DFT results

r2SCAN+rVV10 predicts that Mo(CO)6 adsorbed on a full inhibitor layer of pyrrole (bound by pyrrole → C4H4N* + ½ H2; 3.9 per nm²), less one molecule per cell, on bare TiN(100) (1.78 nm² cell) (remark: the inhibitors move aside, over an unknown barrier) has a shortest adsorbate–surface O–Ti distance (O of the adsorbate, Ti of the surface) of 2.32 Å, a height of the precursor's Mo relative to the undisturbed layer's topmost non-H atom of 0.4 Å and a q_Bader of the adsorbed molecule of -0.09 e.